First-principles data

## rupture of the Si–O bond in the Si(OH)2-O moiety of the Si(OH)2O(SiH2O) ring (a cluster mimicking strained SiO2) by HF in aqueous medium, 3 further explicit waters, etchant at 1 mol/L, associative path
r2SCAN-D4/SMD//B3LYP-D4 results
remark: this method missed its lab check
G(reactant complex) − G(separated reactants) at 25 °C: 12.7 kJ/mol
Gibbs energy of activation Δ‡G for TS1 measured from the isolated reactants (formation of the Si-F bond, 25 °C): 23.8 kJ/mol
G_rel of the intermediate (adduct, 25 °C, separated reactants as reference): -26.3 kJ/mol
relative Gibbs energy of the post-reaction complex (25 °C, separated reactants as zero): -106.2 kJ/mol

## Ta (Im-3m, no. 229), sulfur displaced off-center from the tantalum lattice site
DFT-r2SCAN results
relaxation volume V_rel calculated with a supercell of 216 lattice sites: -1.0 Å^3
shortest defect–Ta distance: 2.54 Å
S defect-atom offset from the site center, Δr: 0.74 Å
Bader net charge of the sulfur atom forming the defect: -1.33 e

## N2 on the (001) face of fluorinated monoclinic HfO2 with 7.6 bridging F/nm², coverage 0.95 per nm², intact
r2SCAN+rVV10 results
remark: one of several forms of this termination; the surface is metastable, as it has a lower form
slab deformation energy: 0.05 eV
adsorbate contribution to the deformation energy: 0.00 eV
E_int between the deformed adsorbate and surface: -0.46 eV
adsorption energy contribution from nonlocal vdW correlation: -0.13 eV
zero-point vibrational energy difference upon adsorption: 0.04 eV
harmonic wavenumber of the highest-frequency adsorbate mode: 2441 1/cm

## SiOCH, modeled as methylated amorphous SiO2 with 2.8 Si-CH3 and 1.4 OH per nm², reaction O-H* + SiH3Cl → O-SiH3* + HCl, 1.45 nm² cell
rev-vdW-DF2//r2SCAN+rVV10 results
remark: r2SCAN+rVV10 missed its lab check on barriers; one patch of a glass that a learned potential made; the slab may have a lower form
reaction barrier from the adsorbed state: 1.06 eV
E_TS − E(separated reactants): 0.64 eV